- rutile SnO2 [P42/mnm], -3% uniaxial strain along [001]: PBEsol (remark: doubtful) energy relative to the unstrained structure 11.13 meV per atom
- ordered W0.5Mo0.5S2, 2D slab, +1.5% uniaxial strain along the shortest lattice vector, other dimensions fixed: Stillinger-Weber (force field) energy relative to the unstrained structure 2.270 meV per atom, uniaxial stress as force per unit width (positive for tension) 1.693 N/m
- O3-NaO2Rh, +3% equibiaxial strain in (0001), other strain components zero: PBEsol energy relative to the unstrained structure 20.49 meV per atom, mean biaxial stress (tension positive) 10.05 GPa
- Pb2HfTiO6 [Fm-3m], +2.25% biaxial strain in the (001) plane: PBE+U energy relative to the unstrained structure 13.09 meV per atom, mean biaxial stress (tension positive) 6.471 GPa
- BST50 [Fm-3m, #225], (001) plane strained biaxially by +1.5%: MACE-MPA-0 (machine-learned potential) energy relative to the unstrained structure 5.553 meV per atom, mean biaxial stress (tension positive) 4.535 GPa
- 2H-tungsten ditelluride [P6_3/mmc, #194], +2.4% equibiaxial strain in (0001), other strain components zero: rev-vdW-DF2 (remark: doubtful) energy relative to the unstrained structure 13.73 meV per atom
- Ga4P3As [P-4m2], -1.6% biaxial strain in the (001) plane: LDA energy relative to the unstrained structure 4.766 meV per atom, mean biaxial stress (tension positive) -2.354 GPa
- AsNbPTa [Imm2, #44], (010) plane strained biaxially by -2.4%: PET-OMAD-S (machine-learned potential) energy relative to the unstrained structure 14.95 meV per atom, mean biaxial stress (tension positive) -6.297 GPa
- AsBrZn2 [R3m, #160], shear strain of +1.5% between the [0001] and [1-100] directions: AM05 energy relative to the unstrained structure 0.101 meV per atom, τ 0.046 GPa
- GeHfO6Zn2 [R3, #146], +1.6% equibiaxial strain in (0001), other strain components zero: PBEsol energy relative to the unstrained structure 6.956 meV per atom, mean biaxial stress (tension positive) 7.252 GPa
- AgCrSe2 [R3m], -1.5% biaxial strain in the (11-20) plane: PET-OMat-S (machine-learned potential) energy relative to the unstrained structure 3.546 meV per atom, mean biaxial stress (tension positive) -1.785 GPa
- scandium tantalum niobium oxide Sc2TaNbO8 [P2, #3], [100] axis strained by +2.4%, remaining dimensions unchanged: LDA energy relative to the unstrained structure 5.951 meV per atom, uniaxial stress σ (positive in tension) 6.988 GPa
- intermetallic RhCo [P-6m2, #187], (10-10) plane strained biaxially by -2.4%: SevenNet-l3i5 (machine-learned potential) energy relative to the unstrained structure 15.66 meV per atom, mean biaxial stress (tension positive) -8.711 GPa
- molybdenum chromium nitride Mo3CrN4 [P-6m2, #187], (0001) plane strained biaxially by +0.8%: SevenNet-0 (machine-learned potential) energy relative to the unstrained structure 2.114 meV per atom, mean biaxial stress (tension positive) 4.061 GPa
- tetragonal tin monoxide, (001) plane strained biaxially by +2.4%: PBE+D3(BJ) energy relative to the unstrained structure 9.741 meV per atom, mean biaxial stress (tension positive) 3.620 GPa
- α-quartz silica [P3_221, #154], +2.4% equibiaxial strain in (0001), other strain components zero: PET-OMAD-S+D3(BJ) (machine-learned potential) energy relative to the unstrained structure 3.657 meV per atom, mean biaxial stress (tension positive) 1.913 GPa
- intermetallic MnCo6Pt [P4/mmm, #123], +1.5% equibiaxial strain in (100), other strain components zero: MACE-MPA-0 (machine-learned potential) energy relative to the unstrained structure 5.622 meV per atom, mean biaxial stress (tension positive) 4.945 GPa
- ferroelectric LiTaO3 [R3c], +2.25% biaxial strain in the (0001) plane, other dimensions held: PBEsol energy relative to the unstrained structure 8.050 meV per atom, mean biaxial stress (tension positive) 5.606 GPa
- iron nickel sulfide FeNiS4 [P2/m, #10], ε_[100] = +1%, uniaxial: MACE-MPA-0 (machine-learned potential) energy relative to the unstrained structure 0.691 meV per atom, uniaxial stress σ (positive in tension) 1.618 GPa
- MoSeTe [P-6m2, #187], ε_[1-100] = +0.75%, uniaxial: PBE+D3(BJ) energy relative to the unstrained structure 0.503 meV per atom, uniaxial stress σ (positive in tension) 1.113 GPa
- lead zirconium titanium oxide Pb3Zr2TiO9 [Pm, #6], (001) plane strained biaxially by -1%: PBEsol energy relative to the unstrained structure 1.187 meV per atom, mean biaxial stress (tension positive) -1.246 GPa
- wurtzite cadmium sulfide [P6_3mc, #186], ε_[11-20] = -1.6%, uniaxial: SevenNet-l3i5 (machine-learned potential) energy relative to the unstrained structure 0.901 meV per atom, uniaxial stress σ (positive in tension) -0.685 GPa
- h-boron nitride, (0001) plane strained biaxially by -4.5%: GFN1-xTB (tight binding) energy relative to the unstrained structure 144.9 meV per atom, mean biaxial stress (tension positive) -62.60 GPa
- intermetallic Ti3Al5 [Pmmm, #47], +3% equibiaxial strain in (010), other strain components zero: EAM (force field) energy relative to the unstrained structure 11.27 meV per atom, mean biaxial stress (tension positive) 3.112 GPa
- barium lead tin oxide Ba4PbSn5O15 [P4/mmm, #123], +2% equibiaxial strain in (001), other strain components zero: PET-OMAD-S (machine-learned potential) energy relative to the unstrained structure 11.62 meV per atom, mean biaxial stress (tension positive) 6.315 GPa
- SSeW [P-3m1, #164], (0001) plane strained biaxially by +2.4%: PBE+D3(BJ) energy relative to the unstrained structure 16.64 meV per atom, mean biaxial stress (tension positive) 5.832 GPa
- MnFeTi4O8 [F-43m], +1% biaxial strain in the (001) plane: SevenNet-0 (machine-learned potential) energy relative to the unstrained structure 0.705 meV per atom, mean biaxial stress (tension positive) 1.039 GPa
- ordered NbS1.25Se0.75 [P3m1, #156], (0001) plane strained biaxially by +2%: rev-vdW-DF2 energy relative to the unstrained structure 10.96 meV per atom, mean biaxial stress (tension positive) 4.024 GPa
- hafnium tin sulfide HfSnS4 [P2/m, #10], (100) plane strained biaxially by +3%: SevenNet-l3i5+D3(BJ) (machine-learned potential) energy relative to the unstrained structure 16.39 meV per atom, mean biaxial stress (tension positive) 3.779 GPa
- tin selenide [Cmcm, #63], ε_[100] = -0.5%, uniaxial: rVV10 energy relative to the unstrained structure 0.132 meV per atom, uniaxial stress σ (positive in tension) -0.287 GPa
- wadsleyite (magnesium orthosilicate), ε_[001] = -1%, uniaxial: PBEsol energy relative to the unstrained structure 0.706 meV per atom, uniaxial stress σ (positive in tension) -2.232 GPa
- spinel cadmium gallate, (001) plane strained biaxially by -1%: GFN1-xTB (tight binding) energy relative to the unstrained structure 0.605 meV per atom, mean biaxial stress (tension positive) -0.799 GPa